Simulation summary

| Formula | Symmetry | Functional | Energy of mixing from Ti2Pt3Ni3 and Hf2Pt3Ni3 in the Pmmm structure [meV/atom] |
|---|---|---|---|
| ordered Hf0.5Ti1.5Pt3Ni3 | No. 42 | PBEsol | 6.157 |